Computed values

Within r²SCAN, a sheet of BAs in P-6m2 (4 layers) (remark: doubtful) is found to have an ionization energy of 5.22 eV.
intermetallic Cu2NiSn (001) in Cmcm, #63 (8.6 Å thin film) was studied in GGA-PBE, where its surface energy equals 0.99 J/m2.